At the HSE06 level, Cu on a lattice site in cubic diamond (C) (charge 0, spin 3/2, about Td symmetry, nucleus: Cu with 4 C at 1.79 Å, part of the defect and with the most spin) (remark: transition-metal guests' couplings missed their lab check; much of the isotropic part may be the PAW potential's error; the orbital term is left out, and may be large) shows an isotropic ⁶³Cu hyperfine coupling a of -164 MHz.

At the HSE06 level, Si-site Cu in 4H-SiC (4H polytype, charge -1, spin 1, on the hexagonal site of Si, about C3v symmetry, nucleus: Cu with 4 C at 2.00 to 2.03 Å, part of the defect and with the most spin) (remark: transition-metal guests' couplings missed their lab check; not fully relaxed; much of the isotropic part may be the PAW potential's error; the orbital term is left out, and may be large) shows an isotropic ⁶³Cu hyperfine coupling a of -148 MHz.

At the r²SCAN on HSE06 geometries level, Cu on Si's site in alpha-quartz SiO2 (space group P3221) (charge -1, spin 1, about C2 symmetry, nucleus: Cu with 4 O at 1.81 to 1.82 Å, part of the defect and with the most spin) (remark: transition-metal guests' couplings missed their lab check; much of the isotropic part may be the PAW potential's error; the orbital term is left out, and may be large) shows an isotropic ⁶³Cu hyperfine coupling a of -205 MHz.

According to DD-PBE0 on HSE06 geometries, Ti-site Cu in rutile (TiO2) (charge -1, spin 1, about D2h symmetry, nucleus: Cu with 6 O at 1.99 Å, part of the defect and with the most spin) (remark: transition-metal guests' couplings missed their lab check; much of the isotropic part may be the PAW potential's error; the orbital term is left out, and may be large) has an isotropic ⁶³Cu hyperfine coupling a of -232 MHz.

According to PBEsol on HSE06 geometries, Hf-site Cu in HfZrO4 (space group Pc) (polar orthorhombic phase, Hf and Zr in alternate (001) planes, charge +1, spin 2, about C1 symmetry, nucleus: Cu with 6 O at 1.94 to 2.22 Å, part of the defect and with the most spin) (remark: transition-metal guests' couplings missed their lab check; this charge is never the stable one; a lower, rearranged state exists; not a gapped ground state in this method; much of the isotropic part may be the PAW potential's error; the orbital term is left out, and may be large) has an isotropic ⁶³Cu hyperfine coupling a of -106 MHz.

According to PBEsol on HSE06 geometries, Ga-site Cu in β-Ga2O3 (charge -1, spin 1/2, on the Ga site with 6 O at a mean 2.00 Å, about C1 symmetry, nucleus: Cu with 6 O at 1.95 to 2.25 Å, part of the defect and with the most spin) (remark: transition-metal guests' couplings missed their lab check; much of the isotropic part may be the PAW potential's error; the orbital term is left out, and may be large) has an isotropic ⁶³Cu hyperfine coupling a of -171 MHz.